Simulation summary

When Co1 La2 Ni1 O6 (P2_1/c, monoclinic) is calculated with r2SCAN+U, the maximum magnetic moment on an individual atom is 1.54 μB, the saturation magnetisation μ_0M_s is 0.30 T and the energy of the lowest non-ferromagnetic order relative to the ferromagnetic state is 22 meV per magnetic atom.

We ran DFT-r2SCAN on Ba3MnS5 (P63/m) and found that its magnetic moment per atom is 0.00 Bohr magnetons per atom.

We ran r2SCAN linear response on Ga1 Mo1 O3 (R-3, rhombohedral) (transition: Néel) and found that its mean-field Néel temperature T_N from linear-response theory is 1981 K, its Curie-Weiss temperature from linear response is -2588 K, its energy width of the spin-wave dispersion from a linear-response (LR) calculation is 425 meV and its magnon velocity from linear response is 141.3 km/s.

We ran DFT-r2SCAN on CsFeRuAs2 (P4/nmm) and found that its maximum magnetic moment on an individual atom is 2.90 μB, its saturation magnetisation μ_0M_s is 0.00 T, its magnitude of the spin polarization at the Fermi level is 0.0 % and its energy of the lowest non-ferromagnetic order relative to the ferromagnetic state is -365 meV per magnetic atom.

We ran DFT-r2SCAN on Mg2 Rh3 Y1 (P4/mmm, tetragonal) and found that its magnetic moment per atom is 0.00 Bohr magnetons per atom.

We ran DFT-r2SCAN on B3 Nb4 Rh3 (Pm-3m, cubic) and found that its density is 8.51 g/cm^3, its ΔE vs. competing phases is 512 meV atom⁻¹, its cohesive energy Ec is 6.29 eV/atom and its electronic DOS g(EF) is 0.89 per eV per atom.

When Mg2TcO4 (Imma) is calculated with DFT-r2SCAN, the maximum magnetic moment on an individual atom is 1.75 μB and the saturation magnetisation μ_0M_s is 0.45 T.

We ran DFT-PBE on As2 Ge5 S5 (P3m1, trigonal) and found that its magnetic moment per atom is 0.00 Bohr magnetons per atom.